## amorphous Si95B5 oxynitride with 80% N
r²SCAN+rVV10 results
remark: a learned potential made the glass
mean Born charge (B): 2.12 e
mean Born charge (N): -2.36 e
mean Born charge (O): -1.99 e
mean Born charge (Si): 3.29 e

## a-Si–Y–O (22.4 at.% Si, 13.1 at.% Y and 64.5 at.% O)
r²SCAN+rVV10 results
remark: a learned potential made the glass; this method failed its lab check; its conductivities tend to be low
Allen-Feldman thermal conductivity at 300 K: 0.732 W/(m K)
thermal diffusivity at 300 K: 0.366 mm²/s

## a-Hf–Si–La–O (18 at.% Hf, 9 at.% Si, 7.6 at.% La and 65.4 at.% O)
r²SCAN+rVV10 results
remark: a learned potential made the glass
harmonic heat capacity (500 K): 0.390 J/(g K)
harmonic heat capacity (600 K): 0.405 J/(g K)

## a-Si–Mg–O–N (28.3 at.% Si, 13.3 at.% Mg, 35 at.% O and 23.3 at.% N)
r²SCAN+rVV10 results
remark: a learned potential made the glass; this method failed its lab check; its conductivities tend to be low
Allen-Feldman thermal conductivity at 300 K: 1.16 W/(m K)
thermal diffusivity at 300 K: 0.542 mm²/s